Computed values

| Compound | Symmetry | Theory | Result |
|---|---|---|---|
| La3Cu3As4 | I-43d, cubic | a learned potential, quasi-harmonic to first order, on a structure that the potential relaxed and DFT didn't | MLIP-predicted CLTE at T = 300 K, averaged over the three axes 12.9 10⁻⁶/K; MLIP-predicted mean CLTE, 300 K to 1000 K 13.2 10⁻⁶/K; Grüneisen γ (300 K, ML potential) 1.78; thermal pressure coefficient at 300 K from a machine-learning potential 3.42 MPa/K; lattice thermal expansion coefficient (1/a)(da/dT) at 300 K with an ML potential 12.9 10⁻⁶/K; αb (300 K, MLIP) 12.9 10⁻⁶/K |
| ordered WTe0.5S1.5 | Pm, monoclinic | r²SCAN+rVV10 | calculated smallest direct gap 1.60 eV |